Calculated properties

With r2SCAN+D3(BJ)-ATM, we obtain for rhombohedral Mo2Nb2O11 (R-3m) (keeping the V2Mo2O11 lattice) (remark: doubtful) a directionally averaged hole effective mass (harmonic mean) of 1.983 mₑ. With PBEsol, we obtain for monoclinic Al2GaIn3Sb6 (Cm) (-2.4% axial strain in the [100] direction) (remark: doubtful: the gap is so narrow that the bands may be inverted) a directionally averaged hole effective mass (harmonic mean) of 0.227 mₑ. With LDA, we obtain for orthorhombic HgPNI2 (Amm2) (under 3 GPa pressure) a directionally averaged hole effective mass (harmonic mean) of 0.705 mₑ. With optB88-vdW, we obtain for cubic GaLu4LiS8 (F-43m) (remark: doubtful: the gap is so narrow that the bands may be inverted) a directionally averaged hole effective mass (harmonic mean) of 0.443 mₑ. With SCAN, we obtain for tetragonal InAl3N4 (I4/mmm) (remark: doubtful) a directionally averaged hole effective mass (harmonic mean) of 0.463 mₑ. With PBEsol, we obtain for orthorhombic Ta3N5 (Cmcm) ((001) biaxial strain, ε = +1.6%) (remark: doubtful) a directionally averaged hole effective mass (harmonic mean) of 0.470 mₑ. Calculations on scheelite-type NaO4I (I41/a) ((001) biaxial strain, ε = -1.5%) with optB88-vdW (remark: doubtful) yield a directionally averaged hole effective mass (harmonic mean) of 6.768 mₑ. With r2SCAN+rVV10, we obtain for hexagonal BaScPI2 (P-6m2) (under 6 GPa pressure) a directionally averaged hole effective mass (harmonic mean) of 0.238 mₑ. With PBEsol, we obtain for GaAl2N3 (P3m1) a directionally averaged hole effective mass (harmonic mean) of 0.698 mₑ. Calculations on Li3Br2I (I4/mmm) with PBEsol yield a directionally averaged hole effective mass (harmonic mean) of 0.713 mₑ. With PBE+D3, we obtain for orthorhombic GeSiO4 (Pmn21) (applied [001]–[100] shear of +1.5%) a directionally averaged hole effective mass (harmonic mean) of 1.331 mₑ. Calculations on monoclinic ZnCd2Cl6 (C2/m) ((010) biaxial strain, ε = -0.8%) with optB86b-vdW (remark: doubtful) yield a directionally averaged hole effective mass (harmonic mean) of 2.314 mₑ. Calculations on monoclinic CdPbS2O6 (Pm) ((001) biaxial strain, ε = -0.75%) with PBEsol yield a directionally averaged hole effective mass (harmonic mean) of 1.633 mₑ, an E_strain of 0.711 meV per atom and a half-trace of the in-plane stress tensor (compression negative) of -0.823 GPa. With PBE, we obtain for orthorhombic HfGe3O8 (Immm) a directionally averaged hole effective mass (harmonic mean) of 1.583 mₑ. With PBE, we obtain for rhombohedral TaLaBa2O6 (R-3) ((0001) biaxial strain, ε = +1.5%) (remark: doubtful) a directionally averaged hole effective mass (harmonic mean) of 2.421 mₑ. With LDA, we obtain for Ba3Y2O5F2 (I4/mmm) a directionally averaged hole effective mass (harmonic mean) of 1.081 mₑ.